DFT results

Compound & Symmetry & System & Theory & Electron work function [eV] \\
\hline
La3Ni4Al7 & C2/m & (10-1) surface, another cut, no spin & r2SCAN+rVV10 & 4.1 \\